First-principles data

1. Zn2CrSbO6 [P21/m]: r2SCAN+U average QTAIM atomic volume of Zn 9.1 Å3, average QTAIM atomic volume of Cr 7.8 Å3, average QTAIM atomic volume of Sb 8.7 Å3, average QTAIM atomic volume of O 11.3 Å3
2. NaCeAgSe3 [P21/m]: r2SCAN+rVV10 average QTAIM atomic volume of Na 10.4 Å3, average QTAIM atomic volume of Ag 19.8 Å3, average QTAIM atomic volume of Ce 19.3 Å3, average QTAIM atomic volume of Se 34.5 Å3
3. Li2LaAlO4 (lithium lanthanum aluminum oxide) [I-42m]: r2SCAN meta-GGA average QTAIM atomic volume of Li 3.0 Å3, average QTAIM atomic volume of La 18.2 Å3, average QTAIM atomic volume of Al 3.5 Å3, average QTAIM atomic volume of O 15.5 Å3
4. La-Zn-Al compound La3Zn2Al4 [C2/m]: r2SCAN meta-GGA average QTAIM atomic volume of La 24.6 Å3, average QTAIM atomic volume of Zn 24.7 Å3, average QTAIM atomic volume of Al 24.0 Å3
5. KPdCl2F [P4/mmm]: r2SCAN meta-GGA average QTAIM atomic volume of K 20.7 Å3, average QTAIM atomic volume of Pd 14.8 Å3, average QTAIM atomic volume of Cl 27.0 Å3, average QTAIM atomic volume of F 15.3 Å3
6. GdRu3B2 [P6/mmm]: r2SCAN meta-GGA average QTAIM atomic volume of Gd 15.7 Å3, average QTAIM atomic volume of Ru 15.8 Å3, average QTAIM atomic volume of B 8.0 Å3
7. MnPd6Cu2 [C2/m]: r2SCAN meta-GGA average QTAIM atomic volume of Mn 10.5 Å3, average QTAIM atomic volume of Pd 16.0 Å3, average QTAIM atomic volume of Cu 11.5 Å3
8. SrIr3Ge2 (strontium iridium germanide) [P6/mmm]: r2SCAN meta-GGA average QTAIM atomic volume of Sr 17.1 Å3, average QTAIM atomic volume of Ir 20.9 Å3, average QTAIM atomic volume of Ge 13.3 Å3
9. RaTeSe2 [Pm]: r2SCAN+rVV10 average QTAIM atomic volume of Ra 31.6 Å3, average QTAIM atomic volume of Te 34.0 Å3, average QTAIM atomic volume of Se 33.0 Å3
10. SrBiPtO6 (strontium bismuth platinum oxide) [P312]: r2SCAN meta-GGA average QTAIM atomic volume of Sr 17.8 Å3, average QTAIM atomic volume of Bi 13.7 Å3, average QTAIM atomic volume of Pt 11.7 Å3, average QTAIM atomic volume of O 15.4 Å3
11. HgAs2Cl6 [C2/c]: r2SCAN+rVV10 average QTAIM atomic volume of Hg 33.1 Å3, average QTAIM atomic volume of As 18.4 Å3, average QTAIM atomic volume of Cl 31.1 Å3
12. Fe(SeO4)Cl [P4/nmm]: r2SCAN+U average QTAIM atomic volume of Fe 8.0 Å3, average QTAIM atomic volume of Se 7.8 Å3, average QTAIM atomic volume of Cl 27.2 Å3, average QTAIM atomic volume of O 15.2 Å3
13. U-Pt-Sn compound U3Pt3Sn4 [I-43d]: r2SCAN meta-GGA average QTAIM atomic volume of U 22.0 Å3, average QTAIM atomic volume of Pt 24.6 Å3, average QTAIM atomic volume of Sn 23.9 Å3
14. Y6PdSe3S2 [C2/m]: r2SCAN meta-GGA average QTAIM atomic volume of Y 15.8 Å3, average QTAIM atomic volume of Pd 33.1 Å3, average QTAIM atomic volume of Se 31.7 Å3, average QTAIM atomic volume of S 27.7 Å3
15. Sr-Ni-Zn compound SrNi3Zn9 [C2/m]: r2SCAN meta-GGA average QTAIM atomic volume of Sr 16.8 Å3, average QTAIM atomic volume of Ni 13.9 Å3, average QTAIM atomic volume of Zn 14.6 Å3
16. YSiS3 [P21/c]: r2SCAN meta-GGA average QTAIM atomic volume of Y 15.1 Å3, average QTAIM atomic volume of Si 7.9 Å3, average QTAIM atomic volume of S 28.0 Å3
17. Sc-Zr-Al compound Sc2ZrAl [I4/mmm]: r2SCAN meta-GGA average QTAIM atomic volume of Sc 14.3 Å3, average QTAIM atomic volume of Zr 27.8 Å3, average QTAIM atomic volume of Al 29.4 Å3
18. MgMnTe2 (magnesium manganese telluride) [R3m]: r2SCAN+rVV10 average QTAIM atomic volume of Mg 7.5 Å3, average QTAIM atomic volume of Mn 17.4 Å3, average QTAIM atomic volume of Te 51.9 Å3
19. Zn-Ga-Al compound Zn2Ga4Al [R-3m]: r2SCAN meta-GGA average QTAIM atomic volume of Zn 16.5 Å3, average QTAIM atomic volume of Ga 17.9 Å3, average QTAIM atomic volume of Al 14.4 Å3
20. Zr-Co compound Zr2Co [Cmcm]: r2SCAN meta-GGA average QTAIM atomic volume of Zr 17.4 Å3, average QTAIM atomic volume of Co 21.8 Å3
21. Ba2RhH5 (barium rhodium hydride) [I4mm]: r2SCAN meta-GGA average QTAIM atomic volume of Ba 27.9 Å3, average QTAIM atomic volume of Rh 23.7 Å3, average QTAIM atomic volume of H 10.0 Å3
22. C18H12B2O4 [P21212]: r2SCAN+rVV10 average QTAIM atomic volume of C 10.8 Å3, average QTAIM atomic volume of H 6.7 Å3, average QTAIM atomic volume of B 2.2 Å3, average QTAIM atomic volume of O 16.3 Å3
23. CuMnGaO4 (copper manganese gallium oxide) [P4_122]: r2SCAN+U average QTAIM atomic volume of Cu 12.3 Å3, average QTAIM atomic volume of Mn 7.0 Å3, average QTAIM atomic volume of Ga 7.1 Å3, average QTAIM atomic volume of O 11.4 Å3
24. Y-Ga compound Y3Ga2 [I4/mcm]: r2SCAN meta-GGA average QTAIM atomic volume of Y 18.6 Å3, average QTAIM atomic volume of Ga 35.2 Å3